Calculations on a Sn atom (bonded to 4 N, and to O and Ir of the surface) of intact adsorbed Sn(NMe2)4 on Ir(111)-(2×2)-O (θ = 1/4, fcc sites) (coverage 0.98 per nm²) with r2SCAN ΔSCF on r2SCAN+rVV10 geometries (remark: not checked against measurements; partly dissociated, with a bond stretched by over 18%) yield a core-level Sn 3d5/2 binding-energy shift (relative to Sn bonded to 4 N in gaseous Sn(NMe2)4, after adding the adsorbate-free surface's work function) of -0.44 eV, an initial-state part of the Sn 3d5/2 shift (relative to Sn bonded to 4 N in gaseous Sn(NMe2)4, after adding the adsorbate-free surface's work function) of 1.85 eV and a final-state (screening) part of the Sn 3d5/2 shift (relative to Sn bonded to 4 N in gaseous Sn(NMe2)4, after adding the adsorbate-free surface's work function) of -2.29 eV.